amorphous gallium zinc oxide with an atomic Ga:Zn ratio of 1:5, O atom (neighbours Ga at 1.84 Å (which has 4 O), Zn at 1.90 Å (3 O), Zn at 1.95 Å (4 O); 2.86 Å from the defect) at an O vacancy (charge 0; the missing O was bonded to 4 Zn; nearest metals Zn at 1.6 Å, Zn at 1.7 Å, Zn at 1.7 Å, Zn at 2.0 Å and Zn at 3.1 Å) by r2SCAN with half a core hole (remark: such values missed their lab check; a learned potential made the glass) -> shift of the onset of the O K-edge absorption (relative to the same atom without the defect) -0.26 eV, shift of the centroid of the O K-edge absorption (relative to the same atom without the defect) -0.08 eV
platinum dialuminide (PtAl2) (#225), anti-site disordering, long-range order parameter 0.00, where 1 is ordered and 0 random by PBEsol (remark: the lattice partly rebuilt itself on relaxing; a cell changed shape, which a film might not allow) -> shortest distance from Pt to the nearest Pt 2.71 Å, shortest distance from Pt to the nearest Al 2.38 Å, shortest distance from Al to the nearest Al 2.53 Å
homogeneous gas-phase protolytic reaction between BCl3 and (CH3)3CNH2 producing BCl2NHC(CH3)3 and HCl by transition-state theory with Eckart tunneling on ωB97M-V//ωB97X-D3(BJ) (remark: this method missed its lab check on rates) -> log10 of the rate constant in cm³ molecule⁻¹ s⁻¹ (100 °C, high-pressure limit) -15.4, log10 of the rate constant in cm³ molecule⁻¹ s⁻¹ (200 °C, high-pressure limit) -15.3, log10 of the rate constant in cm³ molecule⁻¹ s⁻¹ (300 °C, high-pressure limit) -15.2, log10 of the rate constant in cm³ molecule⁻¹ s⁻¹ (400 °C, high-pressure limit) -15.1
a-InGaZnO (In:Ga:Zn = 2:1:1), In atom (with a share of the trapped electrons; neighbours O at 2.09, 2.10, 2.21, 2.32 and 2.49 Å; nearest metal In at 2.89 Å; 4.07 Å from the defect) at interstitial H (charge -1; as a hydroxyl; nearest metals Zn at 2.6 Å, In at 2.7 Å, In at 3.0 Å, In at 3.1 Å and In at 3.1 Å) by HSE06 ΔSCF on r2SCAN geometries (remark: not checked against measurements; a learned potential made the glass; metals trap two of the electrons, and in HSE06 such forms are almost never as stable as charge +1; includes a lasting rearrangement of the glass; without the cell's charged background, about 0.2 eV higher per unit of positive charge) -> core-level In 3d binding-energy shift (relative to its element's mean in the defect-free film) -0.55 eV
gas-phase ligand exchange between MoH3Cl2 and BH3 to form MoH4Cl and BH2Cl by collision-limit rate theory on PBE0-D3(BJ)//ωB97X-D3(BJ) (remark: not checked against measurements; no saddle was found, and the real rate may be far lower; the pair may lose H2 instead) -> log10 of an upper bound on the rate constant in cm³ molecule⁻¹ s⁻¹ (100 °C, high-pressure limit) -16.0, log10 of an upper bound on the rate constant in cm³ molecule⁻¹ s⁻¹ (200 °C, high-pressure limit) -14.4, log10 of an upper bound on the rate constant in cm³ molecule⁻¹ s⁻¹ (300 °C, high-pressure limit) -13.3, log10 of an upper bound on the rate constant in cm³ molecule⁻¹ s⁻¹ (400 °C, high-pressure limit) -12.6
a-InGaZnO (In:Ga:Zn = 3:2:1), O atom (bonded to 4 In; to 3 In without the defect; 3.80 Å from the defect) at interstitial H (charge +1; as a hydroxyl; nearest metals In at 2.6 Å, In at 2.7 Å, In at 2.7 Å, Ga at 2.8 Å and In at 3.0 Å) by r2SCAN (remark: such values missed their lab check; a learned potential made the glass) -> quadrupole coupling C_Q of ¹⁷O 5.28 MHz, field-gradient asymmetry η 0.33
the gas-phase reaction Mo(CO)5 + SiH(OSiH3)3 → MoH(Si(OSiH3)3)(CO)5, second reactant: a molecular model of a hydride; surface modeled: silica by PBE0-D3(BJ)//ωB97X-D3(BJ) (remark: not checked against measurements; the saddle lies below the product; a lower saddle may exist; part of the path wasn't followed, so the barrier may be higher) -> transition-state enthalpy at 298 K (relative to the separated reactants, singlet path) -83.6 kJ/mol
gas-phase dissociative ionization e⁻ + SiCl2(SMe) → SiCl2 + SMe⁺ (rearranged) + 2 e⁻ by r2SCAN-D4//ωB97X-D3(BJ) (remark: not checked against measurements) -> thermochemical threshold energy at 0 K 10.13 eV